Calculated properties

r2SCAN meta-GGA predicts that Cd₃Al₂Si₃O₁₂ garnet (remark: without LO-TO splitting) has a top zone-centre optical mode of 1004 cm⁻¹.
r2SCAN meta-GGA predicts that La₃SnO₆ in R-3, no. 148 (remark: has imaginary modes; without LO-TO splitting) has a top zone-centre optical mode of 568 cm⁻¹.
r2SCAN meta-GGA gives NaAlF4 in Cmcm (remark: without LO-TO splitting) a top zone-centre optical mode of 688 cm⁻¹.
r2SCAN meta-GGA gives CdVO₃Cl in Pnma, no. 62 (remark: without LO-TO splitting) a top zone-centre optical mode of 1044 cm⁻¹.
r2SCAN meta-GGA gives CaSc3(BO3)4 in R32 (remark: without LO-TO splitting) a top zone-centre optical mode of 1250 cm⁻¹.
r2SCAN meta-GGA gives IrSiS in P21 (remark: without LO-TO splitting) a top zone-centre optical mode of 508 cm⁻¹.
r²SCAN+U predicts that Ca2YMoO6 in P21/c (remark: without LO-TO splitting) has a top zone-centre optical mode of 766 cm⁻¹.
r2SCAN meta-GGA predicts that Li2CuO2 in C2/m (remark: without LO-TO splitting) has a top zone-centre optical mode of 591 cm⁻¹.